Calculations on Ni substituting for Co (next to 10 Co and 2 Nb) in NbCo5 (C2/c) (1 in 30) with PET-OMat-S (machine-learned potential) yield an energy of substitution of -0.10 eV.